{"compound": "Hg1 Na2 O2", "space_group": "I4/mmm, tetragonal", "method": "GGA-PBEsol", "remark": "doubtful", "shortest O nearest-neighbour distance [Å]": 1.989, "distance from O to its farthest first-shell neighbor [Å]": 1.989}